First-principles data

monoclinic Pt8Zn2Si (C2/m) by r2SCAN -> permittivity at 633 nm (ε1) -6.5, permittivity at 633 nm (ε2) 22